Computed values

When an O vacancy with added H and F near the interface of monoclinic HfO2(001) on amorphous SiO2 (defect depth 0.7 Å from interface 1, host m-HfO₂) is calculated with HISS (remark: one site in one model; not checked against measurements), the passivation reaction energy (negative if exothermic) exchanging atoms with H2 molecules and F2 molecules (Fermi level at mid-gap of monoclinic HfO2) is -5.61 eV and the passivation reaction energy (negative if exothermic) from HF (Fermi level at mid-gap of monoclinic HfO2) is -2.57 eV.